First-principles data

r²SCAN+rVV10 gives t-KNbO3(001) (space group P4mm) between TiC(001) electrodes in short circuit (17 cation planes thick, ending in NbO2, rock-salt TiC strained to fit the film, abrupt single-domain model, planes counted from the interface that the polarization points away from) (remark: not checked against measurements; the electrode is strained by up to 8.1%) a layer-projected DOS at the Fermi energy, cation layer 13 of 0.40 per eV per cation, a layer-projected DOS at the Fermi energy, cation layer 14 of 0.0066 per eV per cation, a layer-projected DOS at the Fermi energy, cation layer 15 of 0.50 per eV per cation, a layer-projected DOS at the Fermi energy, cation layer 16 of 0.0062 per eV per cation and a layer-projected DOS at the Fermi energy, cation layer 17 of 0.26 per eV per cation.

r²SCAN+rVV10 gives a P4mm PbTiO3(001) slab between two RuO2-terminated SrRuO3(001) electrodes held at the same potential (17-cation-layer film, PbO termination, biaxial epitaxial strain of -2%, SrRuO3 (cubic perovskite) strained to the film lattice, abrupt monodomain model, polarization pointing from the first layer to the last) (remark: not checked against measurements) a layer-projected DOS at the Fermi energy, cation layer 13 of 0.00021 per eV per cation, a layer-projected DOS at the Fermi energy, cation layer 14 of 0.011 per eV per cation, a layer-projected DOS at the Fermi energy, cation layer 15 of 0.0041 per eV per cation, a layer-projected DOS at the Fermi energy, cation layer 16 of 0.21 per eV per cation and a layer-projected DOS at the Fermi energy, cation layer 17 of 0.13 per eV per cation.

r²SCAN+rVV10 gives a P4mm BaTiO3(001) slab between two SrO-terminated SrRuO3(001) electrodes held at the same potential (17-cation-layer film, TiO2 termination, biaxial epitaxial strain of -0.6%, SrRuO3 (cubic perovskite) strained to the film lattice, abrupt monodomain model, polarization pointing from the first layer to the last) (remark: not checked against measurements) a layer-projected DOS at the Fermi energy, cation layer 13 of 0.00012 per eV per cation, a layer-projected DOS at the Fermi energy, cation layer 14 of 1.7e-05 per eV per cation, a layer-projected DOS at the Fermi energy, cation layer 15 of 0.0021 per eV per cation, a layer-projected DOS at the Fermi energy, cation layer 16 of 0.0011 per eV per cation and a layer-projected DOS at the Fermi energy, cation layer 17 of 0.046 per eV per cation.

r²SCAN+rVV10 gives a polar tetragonal (P4mm) PbTiO3(001) slab between the (001) faces of two short-circuited platinum electrodes (17 cation planes thick, ending in PbO, at -2% biaxial strain, fcc Pt strained to fit the film, abrupt single-domain model, planes counted from the interface that the polarization points away from) (remark: not checked against measurements) a layer-projected DOS at the Fermi energy, cation layer 13 of 6.8e-05 per eV per cation, a layer-projected DOS at the Fermi energy, cation layer 14 of 0.00030 per eV per cation, a layer-projected DOS at the Fermi energy, cation layer 15 of 0.0017 per eV per cation, a layer-projected DOS at the Fermi energy, cation layer 16 of 0.0085 per eV per cation and a layer-projected DOS at the Fermi energy, cation layer 17 of 0.063 per eV per cation.

r²SCAN+rVV10 predicts that a shorted capacitor of tetragonal (P4mm) BaTiO3 (001) between TiC(001) electrodes (16 cation planes thick, ending in TiO2 below and BaO above, rock-salt TiC strained to fit the film, abrupt single-domain model, polarized away from the top interface, planes counted from the interface that the polarization points away from) (remark: not checked against measurements; the electrode is strained by up to 8.2%) has a layer-projected DOS at the Fermi energy, cation layer 13 of 0.0019 per eV per cation, a layer-projected DOS at the Fermi energy, cation layer 14 of 0.14 per eV per cation, a layer-projected DOS at the Fermi energy, cation layer 15 of 0.0020 per eV per cation and a layer-projected DOS at the Fermi energy, cation layer 16 of 0.14 per eV per cation.

r²SCAN+rVV10 gives (0001)-oriented wurtzite Al0.67Sc0.33N between shorted (111)-oriented platinum electrodes (thickness 16 cation layers, zigzag-chain ordering of the minority cation, fcc-Pt strained to the film's in-plane lattice, single domain, abrupt interfaces, P pointing from the first layer to the last) (remark: not checked against measurements) a layer-projected DOS at the Fermi energy, cation layer 13 of 0.00034 per eV per cation, a layer-projected DOS at the Fermi energy, cation layer 14 of 0.00083 per eV per cation, a layer-projected DOS at the Fermi energy, cation layer 15 of 0.010 per eV per cation and a layer-projected DOS at the Fermi energy, cation layer 16 of 0.017 per eV per cation.

r²SCAN+rVV10 predicts that a shorted capacitor of tetragonal (P4mm) BaTiO3 (001) between Pt(001) electrodes (17 cation planes thick, ending in TiO2, at -1% biaxial strain, fcc Pt strained to fit the film, abrupt single-domain model, planes counted from the interface that the polarization points away from) (remark: not checked against measurements) has a layer-projected DOS at the Fermi energy, cation layer 13 of 0.10 per eV per cation, a layer-projected DOS at the Fermi energy, cation layer 14 of 0.0022 per eV per cation, a layer-projected DOS at the Fermi energy, cation layer 15 of 0.25 per eV per cation, a layer-projected DOS at the Fermi energy, cation layer 16 of 0.015 per eV per cation and a layer-projected DOS at the Fermi energy, cation layer 17 of 0.17 per eV per cation.

r²SCAN+rVV10 gives (0001)-oriented wurtzite Al0.67Sc0.33N between short-circuited titanium-terminated TiN(111) electrodes (16 cation layers thick, ordered alloy with zigzag minority-cation chains, rocksalt TiN strained to match the film, abrupt interfaces, single domain, layers numbered from the interface the polarization points away from) (remark: not checked against measurements; the electrode is strained by up to 5.6%) a layer-projected DOS at the Fermi energy, cation layer 13 of 0.00021 per eV per cation, a layer-projected DOS at the Fermi energy, cation layer 14 of 0.0011 per eV per cation, a layer-projected DOS at the Fermi energy, cation layer 15 of 0.0073 per eV per cation and a layer-projected DOS at the Fermi energy, cation layer 16 of 0.025 per eV per cation.

r²SCAN+rVV10 predicts that a shorted capacitor of tetragonal (P4mm) PbTiO3 (001) between Ag(001) electrodes (17 cation planes thick, ending in PbO, fcc Ag strained to fit the film, abrupt single-domain model, planes counted from the interface that the polarization points away from) (remark: not checked against measurements; the electrode is strained by up to 5.0%) has a layer-projected DOS at the Fermi energy, cation layer 13 of 0.0013 per eV per cation, a layer-projected DOS at the Fermi energy, cation layer 14 of 0.0031 per eV per cation, a layer-projected DOS at the Fermi energy, cation layer 15 of 0.017 per eV per cation, a layer-projected DOS at the Fermi energy, cation layer 16 of 0.053 per eV per cation and a layer-projected DOS at the Fermi energy, cation layer 17 of 0.31 per eV per cation.

r²SCAN+rVV10 gives a shorted capacitor of tetragonal (P4mm) KNbO3 (001) between VO2-ended SrVO3(001) electrodes (17 cation planes thick, ending in KO, cubic perovskite SrVO3 strained to fit the film, abrupt single-domain model, planes counted from the interface that the polarization points away from) (remark: not checked against measurements) a layer-projected DOS at the Fermi energy, cation layer 13 of 0.00015 per eV per cation, a layer-projected DOS at the Fermi energy, cation layer 14 of 0.021 per eV per cation, a layer-projected DOS at the Fermi energy, cation layer 15 of 0.00069 per eV per cation, a layer-projected DOS at the Fermi energy, cation layer 16 of 0.11 per eV per cation and a layer-projected DOS at the Fermi energy, cation layer 17 of 0.0034 per eV per cation.

r²SCAN+rVV10 gives a polar tetragonal (P4mm) PbTiO3(001) slab between the (001) faces of two short-circuited palladium electrodes (17 cation planes thick, ending in PbO, fcc Pd strained to fit the film, abrupt single-domain model, planes counted from the interface that the polarization points away from) (remark: not checked against measurements) a layer-projected DOS at the Fermi energy, cation layer 13 of 0.00010 per eV per cation, a layer-projected DOS at the Fermi energy, cation layer 14 of 0.00085 per eV per cation, a layer-projected DOS at the Fermi energy, cation layer 15 of 0.0032 per eV per cation, a layer-projected DOS at the Fermi energy, cation layer 16 of 0.019 per eV per cation and a layer-projected DOS at the Fermi energy, cation layer 17 of 0.098 per eV per cation.

r²SCAN+rVV10 gives a polar tetragonal (P4mm) BaTiO3(001) slab between the (001) faces of two short-circuited aluminum electrodes (16 cation planes thick, ending in TiO2 below and BaO above, fcc Al strained to fit the film, abrupt single-domain model, polarized away from the top interface, planes counted from the interface that the polarization points away from) (remark: not checked against measurements; an electrode reconstructed) a layer-projected DOS at the Fermi energy, cation layer 13 of 0.010 per eV per cation, a layer-projected DOS at the Fermi energy, cation layer 14 of 0.80 per eV per cation, a layer-projected DOS at the Fermi energy, cation layer 15 of 0.015 per eV per cation and a layer-projected DOS at the Fermi energy, cation layer 16 of 1.1 per eV per cation.